Compound	Symmetry	System	Theory	Result
TiW$_{8}$(1 1 0) slab	#139	13.4 Å film	GGA-PBEsol	density of states within about 0.2 eV of the Fermi level 0.496 states/eV per atom
Sr2MnPt7P3	F222	B substituting for P (4-fold site), 1 in 6	PBEsol+DMFT	largest lasting moment of a d shell in the paramagnet 4.181 μB; largest instantaneous moment of a d shell 4.252 μB